DFT results

Formula	Symmetry	Case	Method	Remark	Result
zirconium manganese germanide (ZrMnGe)	Pnma, no. 62	(0 1 0) facet, 5.6 Å thin film	PBEsol+DMFT	-	maximum PM-phase persistent d-shell moment 3.333 μB; largest unscreened (instantaneous) d-shell local moment 3.520 μB
magnesium lanthanum manganese carbide (MgLa2MnC)	P4/mmm, no. 123	substitutional Ge impurity at the C site, on 1 of 6 sublattice sites	PBEsol+DMFT	-	maximum PM-phase persistent d-shell moment 3.097 μB; largest unscreened (instantaneous) d-shell local moment 3.351 μB
CuBa2Si2O7	P-421m, no. 113	substitutional Sb impurity at the Si site, on 1 of 8 sublattice sites	PBEsol+DMFT	-	maximum PM-phase persistent d-shell moment 0.970 μB; largest unscreened (instantaneous) d-shell local moment 0.991 μB
Co-Ag-Cu compound Co2AgCu	R3m, no. 160	-	PBEsol+DMFT	-	maximum PM-phase persistent d-shell moment 1.166 μB; largest unscreened (instantaneous) d-shell local moment 1.732 μB; mass enhancement m*/m 3.148
ScFe6Sn6	P6/mmm	Ga substituting for Sn (site 3 of 3), 1 in 18	PBEsol+DMFT	-	maximum PM-phase persistent d-shell moment 1.552 μB; largest unscreened (instantaneous) d-shell local moment 2.188 μB
WV2O6	P42/mnm	-	PBEsol+DMFT	-	maximum PM-phase persistent d-shell moment 1.906 μB; largest unscreened (instantaneous) d-shell local moment 2.151 μB
copper chromium gallium oxide (Cu2CrGaO4)	C2/m, no. 12	-	PBEsol+DMFT	-	maximum PM-phase persistent d-shell moment 2.920 μB; largest unscreened (instantaneous) d-shell local moment 3.064 μB
Heusler TiCo2Al	Fm-3m	Nb substituting for Al, 12.5% Nb	PBEsol+DMFT	-	maximum PM-phase persistent d-shell moment 0.435 μB; largest unscreened (instantaneous) d-shell local moment 1.730 μB
FePO4	P-1	neutral Fe vacancy, 36-atom cell	PBEsol+DMFT	-	maximum PM-phase persistent d-shell moment 4.703 μB; largest unscreened (instantaneous) d-shell local moment 4.730 μB
zirconium chromium aluminum carbide (ZrCrAlC)	P-6m2, no. 187	(11-20) facet, 4.6 Å thin film	PBEsol+DMFT	-	maximum PM-phase persistent d-shell moment 0.200 μB; largest unscreened (instantaneous) d-shell local moment 1.921 μB; mass enhancement m*/m 1.091
Ti-Cr-Co compound Ti2CrCo	P4/mmm, no. 123	(1 1 0) facet, 4.2 Å thin film	PBEsol+DMFT	-	maximum PM-phase persistent d-shell moment 0.598 μB; largest unscreened (instantaneous) d-shell local moment 2.136 μB; mass enhancement m*/m 1.395
MnZnSnSe4	Imma	neutral Se interstitial, 28-atom cell	PBEsol+DMFT	-	maximum PM-phase persistent d-shell moment 4.441 μB; largest unscreened (instantaneous) d-shell local moment 4.490 μB
Ru-Al compound RuAl2	I4/mmm, no. 139	-	PBEsol+DMFT	-	maximum PM-phase persistent d-shell moment 0.074 μB; largest unscreened (instantaneous) d-shell local moment 1.382 μB
iron aluminum silicide (FeAlSi)	I4mm, no. 107	substitutional Zn impurity at the Al site, on 1 of 9 sublattice sites	PBEsol+DMFT	-	maximum PM-phase persistent d-shell moment 0.632 μB; largest unscreened (instantaneous) d-shell local moment 1.687 μB
chalcopyrite CuInSe2	I-42d	Fe substituting for Cu, 12.5% Fe	PBEsol+DMFT	-	maximum PM-phase persistent d-shell moment 2.844 μB; largest unscreened (instantaneous) d-shell local moment 2.902 μB
layered perovskite Sr2MoO4	I4/mmm	-	PBEsol+DMFT	-	maximum PM-phase persistent d-shell moment 0.860 μB; largest unscreened (instantaneous) d-shell local moment 1.851 μB; mass enhancement m*/m 2.011
Nb-Pd-Au compound NbPd6Au2	Immm, no. 71	-	PBEsol+DMFT	-	maximum PM-phase persistent d-shell moment 0.086 μB; largest unscreened (instantaneous) d-shell local moment 1.738 μB; mass enhancement m*/m 1.078
Cu2Sb-type manganese aluminum germanide	P4/nmm, no. 129	substitutional Si impurity at the Ge site, on 1 of 8 sublattice sites	PBEsol+DMFT	-	maximum PM-phase persistent d-shell moment 1.883 μB; largest unscreened (instantaneous) d-shell local moment 2.531 μB
Pd3Al	Pm-3m	-	PBEsol+DMFT	-	maximum PM-phase persistent d-shell moment 0.039 μB; largest unscreened (instantaneous) d-shell local moment 0.697 μB; mass enhancement m*/m 1.068
La-Fe-Ag compound La5FeAg2	Pbam, no. 55	(0 1 0) facet, 6.1 Å thin film	PBEsol+DMFT	-	maximum PM-phase persistent d-shell moment 0.092 μB; largest unscreened (instantaneous) d-shell local moment 1.709 μB; mass enhancement m*/m 1.021
H3CuZnO3Cl	P21/m, no. 11	-	PBEsol+DMFT	-	maximum PM-phase persistent d-shell moment 0.867 μB; largest unscreened (instantaneous) d-shell local moment 0.942 μB
FeSi (iron monosilicide)	Pm-3m, no. 221	substitutional Ga impurity at the Fe site, on 1 of 16 sublattice sites	PBEsol+DMFT	-	maximum PM-phase persistent d-shell moment 0.208 μB; largest unscreened (instantaneous) d-shell local moment 1.599 μB
barium nickel tin oxide (BaNi2Sn2O7)	I4/mmm, no. 139	substitutional N impurity at the O site (6-fold site), on 1 of 14 sublattice sites	PBEsol+DMFT	not the ground state	maximum PM-phase persistent d-shell moment 1.833 μB; largest unscreened (instantaneous) d-shell local moment 1.882 μB
Ru-Co-Pt-Al compound Ru2CoPtAl4	Cmmm, no. 65	neutral Co vacancy defect, calculated in a cell of 32 atoms	PBEsol+DMFT	-	maximum PM-phase persistent d-shell moment 0.215 μB; largest unscreened (instantaneous) d-shell local moment 1.367 μB